First-principles data

compound & case & method & remark & result \\
\hline
interstitial H in amorphous In-Ga-Mg oxide (In:Ga:Mg = 1:1:1) & mean over sites & HISS & a learned potential made the glass; not checked against measurements & lowest single-hop barrier for proton transfer to another O, charge +1 0.78 eV \\
(O2)_i in amorphous In–Ga–Zn–O (In:Ga:Zn = 3:2:1) & void-adjacent site average & DD-PBE0 & a learned potential made the glass; not checked against measurements; it may sooner change its charge at most sites; a lower hop is often missed; one hop doesn't show how mobile it is; the sites that gave a value needn't be typical & lowest E_m (single O2 hop, q = 0) 1.93 eV \\